a threefold-coordinated Si with a dangling bond and three Si neighbours near the interface of SiO₂ with Si₀.₇₅Ge₀.₂₅(001) pseudomorphically strained to Si (0.8 Å into the Si0.75Ge0.25 from interface 2, total charge -1, reaction: Si-H + H in a bond of the channel → bare Si + H2) was studied in DFT (r2SCAN) (remark: one path at one site in one model; the bonds that change differ from those named; the same calculation in HSE06 missed its lab check), where its energy of the transition state relative to the neutral dangling bond alone, H2 in the gas and an electron at the conduction edge of Si0.75Ge0.25 equals 0.96 eV.